Calculated properties

r²SCAN ΔSCF on HSE06 geometries run on HfO2/SiO2 on Si(110), O atom (bonded to 4 Hf at 2.11 to 2.66 Å; 2.2 Å from the defect's centre; 1.7 Å into the amorphous HfO2 from the SiO2/HfO2 interface nearest the channel's upper face) at an O vacancy (charge +2; 3.5 Å into the amorphous HfO2 from the SiO2/HfO2 interface nearest the channel's upper face) in a stack (remark: atoms' shifts narrowly missed their lab check; one small model of the interface; includes a wider rearrangement of the stack; atoms move off their sites; the defect has rebonded away from its first site; a final state kept from drawing electrons into an empty level; includes this model's interface dipole) finished: O 1s XPS peak shift on the binding-energy scale, measured from the mean position inside the defect-free amorphous SiO2 covering the top of the channel = -0.90 eV
r²SCAN ΔSCF run on indium gallium oxide (amorphous, 1 In per 5 Ga), O atom (of a hydroxyl; neighbours Ga at 1.89 Å (which has 4 O), Ga at 2.03 Å (6 O); H at 0.974 Å; 0.97 Å from the defect) at interstitial H (charge +1; as a hydroxyl; nearest metals Ga at 2.3 Å, Ga at 2.5 Å, Ga at 2.5 Å, Ga at 2.7 Å and Ga at 3.2 Å) (remark: a learned potential made the glass; without the cell's charged background, about 0.2 eV higher per unit of positive charge) finished: EB(O 1s) − ⟨EB(O 1s, defect-free film)⟩ = 1.52 eV
PBEsol ΔSCF on r²SCAN+rVV10 geometries run on F- and NH-terminated amorphous Si3N4 (4.3 and 4.3 per nm², respectively), O atom (bonded to H and C, and to Si of the surface; donating an H bond to N) of intact adsorbed EtOH, surface coverage 0.86 nm⁻² (remark: not checked against measurements; one small patch, and a learned potential made the glass; the surface is metastable, as it has a lower form) finished: O 1s XPS binding-energy shift relative to O bonded to H and C in gaseous ethanol = -0.13 eV
r²SCAN ΔSCF run on monoclinic HfO2 (space group No. 14), Be_Hf, charge 0, atom: O with 1 O at 1.49 Å and 1 Hf at 2.13 Å, 1.9 Å from the defect (remark: such values missed their lab check; metastable, as the same atoms form a lower defect) finished: oxygen 1s core-electron binding energy minus its value at the same site in the defect-free lattice = 1.56 eV, O 1s XPS chemical shift vs. the mean of all oxygen sites in the defect-free crystal = 1.32 eV, initial-state term of ΔEB(O 1s) (defective minus perfect crystal, same site) = 1.50 eV, screening contribution to the O 1s binding-energy shift with respect to the corresponding site in the pristine crystal = 0.06 eV
HSE06 ΔSCF on r²SCAN geometries run on indium zinc oxide (amorphous, 1 In per 2 Zn), O atom (of a hydroxyl; neighbours Zn at 2.11 Å (which has 5 O), Zn at 2.13 Å (4 O), In at 2.32 Å (5 O); H at 0.989 Å; 0.99 Å from the defect) at interstitial H (charge +1; as a hydroxyl; nearest metals Zn at 2.4 Å, Zn at 2.5 Å, Zn at 2.6 Å, In at 2.7 Å and Zn at 3.0 Å) (remark: a learned potential made the glass; without the cell's charged background, about 0.2 eV higher per unit of positive charge) finished: EB(O 1s) − ⟨EB(O 1s, defect-free film)⟩ = 1.42 eV
HSE06 ΔSCF run on all-amorphous Al2O3-on-InGaZnO4 stack, O atom (bonded to 1 Ga at 1.80 Å, 1 In at 2.07 Å and 1 Zn at 2.16 Å; 4.2 Å from the defect's centre; 5.0 Å into the amorphous InGaZnO4 from the interface) at C on O's site with added H (charge +7; 2.8 Å into the amorphous InGaZnO4 from the interface) in a stack (remark: atoms' shifts narrowly missed their lab check; one small model of the interface; includes a wider rearrangement of the stack; an unsure alignment; atoms move off their sites) finished: O 1s core-level shift with respect to the mean binding energy in the interior of a-InGaZnO4 without the defect = 0.71 eV
HSE06 ΔSCF on r²SCAN geometries run on indium gallium oxide (amorphous, 2 In per 1 Ga), O atom (neighbours Ga at 1.88 Å (which has 4 O), In at 2.27 Å (5 O), In at 2.28 Å (6 O), In at 2.30 Å (6 O)), defect-free, melt-quenched sample 5 (remark: not checked against measurements; a learned potential made the glass) finished: EB(O 1s) − ⟨EB(O 1s, defect-free film)⟩ = 0.49 eV
HSE06 ΔSCF on r²SCAN+rVV10 geometries run on fluorinated bixbyite Y2O3(111) with a bridging fluorine density of 3.1 × 10¹⁴ cm⁻², O atom (in CHO2; bonded to C, and to Y of the surface) of reacted HCOOH (split into CHO2 (on Y) and H (on O)), surface coverage 0.52 nm⁻² (remark: not checked against measurements; other products may be lower) finished: ΔBE(O 1s) vs. O bonded to C in HCOOH(g) = -1.85 eV
r²SCAN ΔSCF run on amorphous 2:1:2 indium-gallium-zinc oxide, O atom (neighbours Ga at 1.81 Å (which has 4 O), Ga at 1.83 Å (4 O), Zn at 1.93 Å (4 O); 2.66 Å from the defect) at interstitial H (charge -1; as H on metal; nearest metals In at 1.8 Å, In at 2.2 Å, Ga at 2.7 Å, Zn at 2.8 Å and Ga at 2.9 Å) (remark: not checked against measurements; a learned potential made the glass; usually not the lowest form at this charge; without the cell's charged background, about 0.2 eV higher per unit of positive charge) finished: EB(O 1s) − ⟨EB(O 1s, defect-free film)⟩ = 0.29 eV
r²SCAN ΔSCF on HSE06 geometries run on HfO2/SiO2 on Si0.75Ge0.25(001) strained to Si, O atom (bonded to 2 Si at 1.61 to 1.65 Å with an angle of 138°; 4.7 Å from the defect's centre; 1.0 Å into the amorphous SiO2 from the Si0.75Ge0.25/SiO2 interface at the channel's upper face) at an O vacancy with added 2 F (charge 0; 0.2 Å into the Si0.75Ge0.25 from the Si0.75Ge0.25/SiO2 interface at the channel's upper face) in a stack (remark: atoms' shifts narrowly missed their lab check; one small model of the interface; the alloy is an ordered stand-in) finished: change in the same atom's O 1s binding energy on introducing the defect = -0.24 eV
HSE06 ΔSCF run on all-amorphous HfO2-on-InGaZn4O7 stack, O atom (bonded to 3 Hf at 2.05 to 2.43 Å; 4.3 Å into the amorphous HfO2 from the interface) in a stack (remark: atoms' shifts narrowly missed their lab check; one small model of the interface) finished: O 1s core-electron binding energy shift (ΔCEBE), with the a-HfO2 interior average set to zero = -0.36 eV
HSE06 ΔSCF on r²SCAN geometries run on amorphous 1:3:2 indium-gallium-zinc oxide, O atom (neighbours Ga at 1.87 Å (which has 4 O), Ga at 1.89 Å (4 O), Zn at 2.10 Å (4 O); 2.52 Å from the defect) at an O vacancy with one H 3.9 Å away (charge -1; as H on metal; the missing O was bonded to 2 Ga and 1 Zn; the metals nearest to the vacant site are Zn at 1.2 Å, Ga at 1.8 Å, Ga at 2.2 Å, Zn at 3.1 Å and Zn at 3.6 Å) (remark: not checked against measurements; a learned potential made the glass; metals trap two of the electrons, and in HSE06 such forms are almost never as stable as charge +1; includes a lasting rearrangement of the glass; without the cell's charged background, about 0.2 eV higher per unit of positive charge) finished: EB(O 1s) − ⟨EB(O 1s, defect-free film)⟩ = 0.20 eV